Computed values

Ta$_2$C in P-31m by WC => computed band gap 0.0 eV [experimental value: Ta2C (hexagonal): band gap = 0 eV (metallic, no gap)]